LDA gives LiScIrAs in #216 a formation enthalpy of -0.82 eV atom⁻¹.
r2SCAN+rVV10 gives Ca₂PbI₆ in #162 a formation enthalpy of -1.44 eV atom⁻¹.
r²SCAN predicts that Y₅GaAl₂Si₇ in #80 has a formation enthalpy of -0.63 eV atom⁻¹.
r²SCAN gives pyrite-type rhodium disulfide a formation enthalpy of -0.48 eV atom⁻¹.
As measured, SrF2 (Fm-3m) has a formation enthalpy of -1215 kJ/mol (298 K). r²SCAN gives fluorite-type strontium fluoride a formation enthalpy of -4.25 eV atom⁻¹.
r²SCAN gives Cd2GeSiO6 in R3 a formation enthalpy of -1.92 eV atom⁻¹.
When CaPb (P4/mmm) is measured, the formation enthalpy is -119.7 kJ/mol, or -0.6203 eV/atom. r²SCAN gives CaPb in #221 a formation enthalpy of -0.64 eV atom⁻¹.
r²SCAN predicts that SmTh₂SnC in #123 has a formation enthalpy of -0.51 eV atom⁻¹.